Compound & Space group & Case & Theory & Remark & E_surf [J m-2] \\
\hline
CaScAsF2(01-11) & P3m1 & - & DFT-r2SCAN & - & 0.54 \\
KAu3SnSi2Te6(11-20) & R3 & - & r2SCAN+rVV10 & may be polar & 0.33 \\
ordered In0.8Ga0.2N(101) & P2_1 & - & r2SCAN+rVV10 & - & 1.75 \\
Li3AgTa2Nb2O12 & Pn-3 & (110) surface & DFT-r2SCAN & - & 1.18 \\